First-principles data

According to r²SCAN on HSE06 geometries, copper on the boron site in c-boron nitride (charge 0, spin 1, about C2v symmetry, nucleus: N with 3 B at 1.49 to 1.53 Å and 1 Cu at 1.79 Å, 1.79 Å from the atom with the most spin, mean of 2 alike) (remark: in a test radical the isotropic part was over 25% off the all-electron value) has an isotropic hyperfine parameter A_iso of ¹⁴N of 4.10 MHz and a ¹⁴N anisotropic hyperfine constant b (A∥ = a + 2b) of 3.49 MHz.
According to HSE06 on r²SCAN geometries, an O atom (bonded to 2 Ga and 2 Zn; 3.30 Å from the defect) at an O vacancy (charge 0; the missing O was bonded to 2 Ga and 1 Zn; nearest metals Zn at 1.6 Å, Ga at 1.7 Å, Ga at 2.3 Å, Ga at 2.8 Å and Zn at 3.7 Å) in amorphous 1:2:1 indium-gallium-zinc oxide (remark: such values missed their lab check; a learned potential made the glass) has a ¹⁷O C_Q of 3.59 MHz.
According to r²SCAN+rVV10//rev-vdW-DF2, the reaction CH3CH2OH* → CH2CH2OH* + H* on Ir(111) precovered with 2.9 CH2CHCH2 per nm² (1.03 nm² cell) (remark: not checked against measurements) has a ΔE_r (each adsorbed species calculated separately) of -0.30 eV.
At the RPBE on rescaled r²SCAN geometries level, a free-standing (010) nanofilm (thickness 0.92 nm) of orthorhombic dinickel silicide (Ni2Si) (Pnma) (conduction along [100] at 300 K, 5 atomic planes thick) (remark: not checked against measurements) shows a ballistic electrical conductance per unit transverse length of 7.08 G₀/nm, a Sharvin conductance per unit cross section G_Sh/A of 0.582 ×10¹⁵ S/m², a per-area ballistic conductance ratio (G/A)/(G/A)_bulk of 0.883 and an electrical conductivity normalized to the bulk value for the same constant relaxation time of 0.617.
At the PBEsol ΔSCF on r²SCAN+rVV10 geometries level, a C atom (in a molecule with no bond to the surface; bonded to N and 2 C; C-N 1.37 Å, C-C 1.40 to 1.41 Å) of intact adsorbed benzotriazole on α-cristobalite SiO2(101) with OSiMe3 and OH coverages of 2.4 and 2.4 nm⁻² (adsorption density 0.61 nm⁻²) (remark: its lab check passed, but had no case like this; one of several forms of this termination) shows a binding energy E_b of the carbon 1s level with respect to the vacuum level of the surface without adsorbates (calibrated to one measured line) of 290.59 eV.
At the TASK on r²SCAN+rVV10 geometries level, MoS2 (2H polytype, P63/mmc) containing 5.8×10²⁰ Nb atoms per cm³ on 3.12% of its Mo lattice sites (non-SOC calculation, bulk layered phase, ordered array of charge-neutral dopants, undoped lattice constants from r2SCAN+rVV10) (remark: not checked against measurements) shows an energy of the conduction valley at K relative to the valley between Γ and K (undoped host) of -0.072 eV and a change on doping in the energy of the conduction valley at K relative to the valley between Γ and K of 0.016 eV.
At the HSE06//r²SCAN+rVV10 level, the reaction O(surface) + 2 HBr(g) → 2 Br(surface) + H2O(g) on initially pristine α-Al2O3(0001) after substitution of 2 Br for each of 2.9 O atoms per nm² (simulation cell with a 1.37 nm² cross-section parallel to the surface) (remark: not checked against measurements; a rebuilt layer, which a real surface needn't reach) shows a mean energy of reaction for raising the coverage from 0.7 per nm² to this value of -1.50 eV.
At the rev-vdW-DF2//r²SCAN+rVV10 level, the removal of one surface atom as GaCl(g) on pristine GaAs(110) after adsorption of 0.7 HCl/nm² (simulation cell with a 1.35 nm² cross-section parallel to the surface) (remark: not checked against measurements; an upper bound) shows a removal energy at the easiest site found, with any ligands taken from the surface of 2.07 eV.